Formula & System & Functional & Remark & Charge state of lowest formation energy with EF at the silicon valence band edge [e] & Stable charge state at the Si CBM [e] \\
\hline
N on Si's site near the interface of SiO2 on Si(001) & 1.4 Å into the Si from interface 2, at a site bonded to 4 Si & HISS & one site in one model; shallow levels aren't counted & 1 & -1 \\